DFT results

DFT-r2SCAN run on one H substituting for O in amorphous In-Sn-Zn oxide (In:Sn:Zn = 1:1:1), charge -1, with H bonded to In at 1.79 Å, Zn at 2.12 Å, In at 2.31 Å, and 2.41 Å from the nearest O (remark: a learned potential made the glass; this method's wavenumbers just missed their lab check) finished: highest harmonic wavenumber of H = 1591 1/cm, net atomic charge of H from Bader analysis = -0.43 e
rev-vdW-DF2 run on reaction of adsorbed CpTiCl3 with adsorbed AlCl3 to give adsorbed CpTiCl2 and AlCl4 on Al3Ti(110) with Al termination (remark: this method puts whole depositions too far uphill) finished: ΔE_rxn (species adsorbed separately) = -0.55 eV